Ni2ZrAs2 (I4/mmm)
functional: r2SCAN
density: 7.944 g/cm³
mean distance to the nearest neighbour: 2.443 Å
lattice constant a: 3.695 Å
lattice constant c: 10.97 Å
mean distance from the Ni site to its 4 nearest neighbours: 2.320 Å